Simulation summary

Co4RhAl5 [P4/mmm] | r2SCAN | volume dependence of the magnetic moment, ∂ln m/∂ln V 3.32 | incompressibility K 188 GPa